Calculated properties

We ran MS0 on GaAlBSb3 in Cm and found that its atomic volume is 25.2 Å³ per atom.